1. tetragonal ScRh<sub>4</sub>(110) slab [No. 87], 4.3 Å thick film: GGA-PBEsol work function φ 4.62 eV
2. orthorhombic Ba<sub>3</sub>SnO [No. 74], neutral Ba-site vacancy (12-fold site), 30 atoms per supercell, pure elements as reference: BLYP+D3 (remark: doubtful: it includes the strain energy of another functional's geometry) E<sub>form</sub> 1.79 eV